compound  system  method  remark  result
amorphous In-Ga-Zn oxide (In:Ga:Zn = 2:1:2)  O atom (bonded to 2 In and 2 Zn; 3.29 Å from the defect) at an O vacancy holding two H (charge +2; as one H on metal and a hydroxyl; the missing O was bonded to 2 In and 1 Zn; nearest metals In at 1.8 Å, Zn at 2.5 Å, Zn at 2.7 Å, In at 2.8 Å and Zn at 3.2 Å)  DFT (r2SCAN)  such values missed their lab check; a learned potential made the glass; the structure isn't a minimum in HSE06; includes a lasting rearrangement of the glass; the sign means little, as η is near 1  C_Q (e²qQ/h) of ¹⁷O 2.82 MHz; quadrupole asymmetry parameter η 0.99
aqueous oxidation of the Si-Si bond of Si(AsH2)(SiH3)(OH)-SiH3 (a cluster model of silicon with arsenic) by H2O2  extra explicit H2O: 3, etchant: 1 mol/L, reaction type: multistep oxidation  LC-ωPBE-D3(BJ)/SMD//B3LYP-D4  this method missed its lab check; in ωB97M-V/SMD it lies below a neighboring minimum, so is no barrier from that side  Gibbs free energy of the second transition state (H transfer) relative to the separated reactants at 25 °C 82.3 kJ mol⁻¹
near-interface H interstitial in the h-BN/ML WSe2 heterostructure  ML WSe2, d = 0.5 Å from interface 2, coordinated by 1 N for q = +1 and by 1 B for q = -1  r2SCAN+rVV10  one site in one model; shallow levels aren't counted; includes a wider rearrangement of the stack  energetically favoured charge state with the Fermi level at the valence-band maximum of single-layer WSe2 1 e; thermodynamically stable charge state q at EF = Ec of monolayer WSe2 -1 e
amorphous indium gallium oxide with an atomic In:Ga ratio of 1:1  O atom (bonded to 2 In and 1 Ga; 3.29 Å from the defect) at an O vacancy (charge 0; the missing O was bonded to 3 In and 1 Ga; nearest metals Ga at 1.6 Å, In at 2.1 Å, In at 2.6 Å, In at 2.6 Å and Ga at 3.6 Å)  HSE06 on r2SCAN geometries  such values missed their lab check; a learned potential made the glass  C_Q (e²qQ/h) of ¹⁷O 1.95 MHz